DFT results

Within DFT-PBE, LuO₃Y (R3c, #161) (remark: doubtful) is found to have an average distance between Lu and its 6 nearest neighbours of 2.238 Å. Within DFT-PBEsol, LuO₁₄Sc₅Ta₂ (C2, #5) is found to have an average distance between Lu and its 6 nearest neighbours of 2.323 Å and an average distance between Sc and its 6 nearest neighbours of 2.168 Å. LuO₈ScTa₂ (Cm, #8) was studied in DFT-r2SCAN, where its average distance between Lu and its 6 nearest neighbours equals 2.204 Å and its average distance between Sc and its 6 nearest neighbours equals 2.145 Å. lutetium tantalate (LuTaO₄) (C2/m, #12) was studied in DFT-r2SCAN, where its average distance between Lu and its 6 nearest neighbours equals 2.226 Å.